First-principles data

compound	space group	case	theory	remark	result	measured
CaPtF5	C2/c	-	r2SCAN meta-GGA	-	density 4.92 g/cm³	-
BaAlSbSe4	P21/m	-	r2SCAN+rVV10	-	mean Bader charge (Ba) 1.51 e; mean Bader charge (Al) 2.24 e; mean Bader charge (Sb) 1.07 e; mean Bader charge (Se) -1.20 e	-
C30H18N10PtS6	P-1	-	r2SCAN+rVV10	-	formation energy 0.1 eV/atom	-
Sr2SnO2S2	C2/m	-	HSE06 hybrid DFT	-	calculated band gap 3.5 eV	-
Cs5AgI4	I4/mmm	-	r2SCAN+rVV10 shifted to the HSE06 gap	-	refractive index at long wavelengths 1.83; electronic permittivity 3.35; refractive index at 589 nm 2.26; birefringence at long wavelengths 0.033; birefringence at 589 nm 0.483; onset of direct absorption at 1 per μm 2.10 eV	-
strontianite (SrCO3)	Pnma	-	r2SCAN meta-GGA	-	bulk modulus 65 GPa	bulk modulus 59 GPa (strontianite (aragonite type), single crystal, 298 K, adiabatic, from single-crystal stiffnesses, Brillouin spectroscopy)
Co2Rh5Ir3	C2/m	-	r2SCAN meta-GGA	-	resistivity times mean free path along worst axis 10.9 ×10⁻¹⁶ Ω m²	-
SrAg2SnSe2S2	C2	-	GW (G0W0 from r2SCAN)	-	quasiparticle weight at valence top 0.77; quasiparticle weight at conduction bottom 0.79	-
CaSc4S6	Cmcm	-	r2SCAN meta-GGA	-	width of hyperbolic range 0.74 eV; mean interband ε2 from 800 to 2500 nm 7.5	-
Ca5RhPd4	P4/mmm	-	r2SCAN meta-GGA	-	formation energy -0.6 eV/atom	-
LiSi2B	P42/nmc	-	r2SCAN meta-GGA	-	electrons per atom (filled shells, Si 3p) 2.8; band centre from the valence band top (filled shells, Si 3p) -4.08 eV; electrons per atom (filled shells, B 2p) 3.0; band centre from the valence band top (filled shells, B 2p) -3.89 eV	-
TlGdOSe	P4/nmm	-	r2SCAN+rVV10	-	nearest neighbours (Gd–O) 2.25 Å; nearest neighbours (Tl–Se) 3.20 Å	-
Bi2ScO4I	P4/mmm	-	r2SCAN shifted to the HSE06 gap+SOC	-	refractive index at long wavelengths 2.53; electronic permittivity 6.42; refractive index at 589 nm 2.76; birefringence at long wavelengths 0.045; birefringence at 589 nm 0.088; onset of direct absorption at 1 per μm 2.30 eV	-
Sc2CoZn	Fm-3m	-	r2SCAN meta-GGA	-	reflectance (450 nm) 40 %; reflectance (550 nm) 47 %; reflectance (633 nm) 49 %; reflectance (650 nm) 47 %	-
ScTaCoRu	F-43m	-	r2SCAN meta-GGA	-	nearest neighbours (Sc–Co) 2.72 Å; nearest neighbours (Ta–Co) 2.72 Å; nearest neighbours (Ta–Ru) 2.72 Å	-
Li3NpSb2Se6	C2/m	-	r2SCAN meta-GGA	-	volume 24 Å³/atom	-
LaBN2	P-1	-	r2SCAN meta-GGA	-	electron density of states mass 2.3 m_e; effective density of conduction states at 300 K 8.6e+19 per cm³; distance to the next conduction band 0.32 eV; hole mass 1.8 m_e; hole density of states mass 2.7 m_e; effective density of valence states at 300 K 1.1e+20 per cm³	-
La5Co2In	Immm	-	r2SCAN meta-GGA	-	nearest neighbours (La–Co) 2.78 Å; nearest neighbours (La–In) 3.55 Å	-
Sr3Ni2Cu2P4	P-3m1	-	r2SCAN meta-GGA	-	unscreened plasma energy of free electrons 3.14 eV; least unscreened plasma energy over polarisations 0.16 eV; lowest plasmon 14.77 eV; sunlight absorbed by an opaque piece 59 %; daylight through a 10 nm film 48 %; width of hyperbolic range 0.34 eV	-
CuPd2PtO6	Cmmm	-	r2SCAN+U	-	wavelength (dip in reflectance) 660 nm; reflectance (dip in reflectance) 36 %	-
Pd4Cu2Zn3	P-3m1	-	r2SCAN meta-GGA	-	states at the Fermi level per eV per atom of its element (Pd 4d) 0.15; states at the Fermi level per eV per atom of its element (Cu 3d) 0.13; states at the Fermi level per eV per atom of its element (Zn 3d) 0.007	-
La2CdIrO6	P21/c	193Ir Mössbauer spectrum	r2SCAN meta-GGA	-	isomer shift against Ir metal (Ir) -1.12 mm/s	-
Tl2AgBrCl3	Amm2	-	HSE06 hybrid DFT	-	sizes of the largest moments within atomic spheres (Ag) 0.36 μB; sizes of the largest moments within atomic spheres (Br) 0.15 μB; sizes of the largest moments within atomic spheres (Cl) 0.12 μB	-
MnGa2Al6	P-62m	-	r2SCAN meta-GGA	-	quadrupole coupling size (Ga) 25.5 MHz; highest NQR line (Ga) 12.7 MHz	-
CsDyMgTe3	Cmcm	-	r2SCAN+rVV10	4f levels left out	energy above hull 0.0 meV/atom; density 5.26 g/cm³; formation energy with spin-orbit coupling -1.451 eV/atom	-
CrPdAu2	P4/mmm	-	r2SCAN meta-GGA	-	states at Fermi level with spin-orbit coupling 0.42 per eV per atom	-
Sc12Ni6Au	Im-3	-	r2SCAN meta-GGA	-	mean Bader basin volume (Sc) 13.7 Å³; mean Bader basin volume (Ni) 23.8 Å³; mean Bader basin volume (Au) 40.4 Å³	-
Gd3MnI3	P21/m	-	r2SCAN+rVV10	-	formation energy -1.0 eV/atom	-
Sc4MnRh5	P4/mmm	-	r2SCAN meta-GGA	-	field gradient Vzz (Mn) 0.31 ×10²¹ V/m²; field gradient's asymmetry (Mn) 0.00; quadrupole coupling size (Mn) 2.49 MHz; highest NQR line (Mn) 0.748 MHz	-
Ni2PtSn	Fm-3m	-	r2SCAN meta-GGA	-	reflectance (450 nm) 38 %; reflectance (550 nm) 55 %; reflectance (633 nm) 59 %; reflectance (650 nm) 59 %	-
C8H12Br2O	P-1	-	r2SCAN+rVV10	-	bulk modulus 12 GPa	-
V4W3Mo4	C2/m	-	r2SCAN meta-GGA	-	states at the Fermi level per eV per atom of its element (V 3d) 0.62; states at the Fermi level per eV per atom of its element (W 5d) 0.29; states at the Fermi level per eV per atom of its element (Mo 4d) 0.30	-